Calculated properties

| compound | symmetry | case | method | remark | result |
|---|---|---|---|---|---|
| ordered InTe0.5Se0.125S0.375 | - | 2D slab | PET-OMat-S (machine-learned potential) | - | formation energy from the elements -0.41 eV per atom |
| ZnGa2O4 spinel | - | - | PBE+D3 | doubtful: it includes the strain energy of another functional's geometry | formation energy from the elements -1.86 eV per atom |
| ordered Ta0.75Nb0.25C | P-6m2 | Cl(C) (next to 5 Ta), 1 in 16 | MACE-MPA-0 (machine-learned potential) | - | energy of substitution 2.33 eV |
| ZrS | P4/nmm | Se(S), 1 in 16 | DFT-LDA | - | DOS near E_F (about ±0.4 eV) 0.579 states/eV per atom |
| Co2NiSi6 | I4/mmm | - | DFT (PBEsol) | doubtful: it includes the strain energy of another functional's geometry | formation energy from the elements -0.50 eV per atom |
| PdPtTe2 | P-3m1 | - | WC | doubtful: it includes the strain energy of another functional's geometry | formation energy from the elements -0.32 eV per atom |
| AgAl | P-6m2 | neutral Al-on-Ag antisite, 36-atom cell, Al-rich | DFT-LDA | - | formation energy E_f 0.67 eV |
| Au2AlSn | P-6m2 | (11-20) surface, 8.2 Å film | DFT (PBEsol) | - | surface energy 0.89 J/m2 |